monoclinic HfO2, (Sc(Hf)–V(O)) defect complex, O site with Hf coordination number 3 and average bond distance 2.08 Å, supercell moment 1 μB for charge 0, 0 μB for charge -1, metastable atomic arrangement for charge -1 | DD-r2SCAN (remark: such values missed their lab check) | vertical emission energy for radiative capture of an electron by the defect in charge state 0 0.52 eV | E_abs for electron photoemission to the conduction band from q = -1 (vertical) 2.50 eV
clean Ge(001)-2×1, band of the rock of GeH3 bonded to Ge (2 modes per cell) at the reacting site after the step GeH4(g) → GeH3* + H* (at the two atoms of one dimer (bare Ge and bare Ge)), 2.6 nm² cell | rev-vdW-DF2 (remark: not checked against measurements; the product may have lower forms) | IR intensity per cell with the field normal to the surface 0.8 km/mol
OH adsorbed on the (111) surface of Rh precovered with 2.5 Me-amd per nm², 1.57 nm² cell, Me-amd: N,N'-dimethylacetamidinate | optB88-vdW//rev-vdW-DF2 (remark: the same calculation in rev-vdW-DF2 missed its lab check on clean surfaces; the clean surface's cell may differ in width) | E_ads − E_ads(clean surface), positive if weaker -0.08 eV
wurtzite GaN, (B(Ga)–Sn(Ga)) defect complex, charge +1, C1 symmetry, local vibrational mode: the 2nd highest of 7 | RPBE at r2SCAN's lattice (remark: may lie within the host's longitudinal optical band) | harm. freq. 756 1/cm
reaction WOCl4(g) + CO(g) → W(s) + CO2(g) + 2 Cl2(g) | ωB97M-V with measured sublimation enthalpies (remark: this method missed its lab check) | ΔH_r at 298 K 3.57 eV
NH2NH adsorbed on Ru(10-15) precovered with 1.8 (Cp) per nm², 1.69 nm² cell | RPBE//rev-vdW-DF2 (remark: the same calculation in rev-vdW-DF2 missed its lab check on clean surfaces) | energy of formation from NH3(g) and H2(g) 1.22 eV
protolytic ligand substitution of Co(CH2CHCH2)(CO)3(g) with CH3CH(CH3)OH(g) that produces Co(CH3CH(CH3)O)(CO)3(g) and releases CH3CHCH2(g) | ωB97X-D3(BJ) | entropy of reaction at 298 K and 1 bar 44.1 J/(mol K) | ΣZPE(products) − ΣZPE(reactants) -12.3 kJ/mol
beta-Ga2O3 [C2/m, No. 12], (V(Ga)–H(i)) defect complex, Ga site with O coordination number 4 and average bond distance 1.84 Å, supercell moment 2 μB for charge 0, 1 μB for charge -1, metastable atomic arrangement for charge 0 | HSE06 hybrid DFT (remark: one charge is never the lowest (negative U); the spin is unsure; the carrier changes its orbital on the way; the host also self-traps holes; from an extrapolated curve; such barriers missed their lab check, and real ones can be far lower) | classical hole-capture energy barrier from the crossing of the configuration-coordinate curves, initial charge -1 0.00 eV